Calculated properties

With SevenNet-l3i5+D3(BJ) (machine-learned potential), we obtain for a neutral sodium vacancy defect (Vac_Na) in tetragonal Na2PdH4 in I4/mmm (28-atom supercell, referenced to the pure elements) a formation energy E_f of 2.17 eV.
With r2SCAN+rVV10, we obtain for a tetragonal YZnNiGe2(100) slab in I-4m2 (thickness t = 8.0 Å) a theoretical bandgap energy of 0.00 eV.